Calculated properties

1. tetragonal CeNi2Si2 in I4/mmm: PET-OMat-S (machine-learned potential) ΔHf -0.80 eV atom⁻¹
2. rhombohedral Li2CaMgBr6 in R3: evGW0@r2SCAN theoretical energy band gap 7.19 eV
3. tetragonal ZrIn3 in I4/mmm: HSE D(E) averaged from about 0.2 eV below to about 0.2 eV above EF 0.284 states/eV per atom, avg. Fermi velocity vF 7.930 10⁵ m/s
4. triclinic Ga3AlAs2Sb2 in P1, neutral hydrogen interstitial, 32-atom host supercell: DFT-LDA theoretical highest occupied to lowest unoccupied eigenvalue gap 0.000 eV